First-principles data

Formula, Symmetry, System, Functional, Result
hexagonal NbWS₄, P6̄m2, "neutral Vac_S (next to 3 W), relative to the pure elements, supercell of 24 atoms", PBE+D3(BJ), energy of formation 3.78 eV
monoclinic In₂Hf₂O₇, C2/m, -, DFT (PBEsol), Hf–neighbour distance averaged over the 5 closest atoms 2.026 Å